the reaction Al(EtCp)I* → AlI* + (EtCp)* on Al/Ni-terminated NiAl(110) was studied in optB88-vdW//rev-vdW-DF2 (remark: the same calculation in rev-vdW-DF2 missed its lab check), where its forward activation barrier from the adsorbed reactant equals 0.63 eV.
Within LDA, wurtzite AlN with Mg on 16.7% of the cation sites and Ti on 16.7% of the cation sites ((0001) film at +1% biaxial strain, one quasi-random Al32Mg8Ti8N48 cell) (remark: the same calculation in r2SCAN+rVV10 missed its lab check) is found to have an optical dielectric constant normal to the c-axis of 5.37 and an ε∞,∥ of 5.78.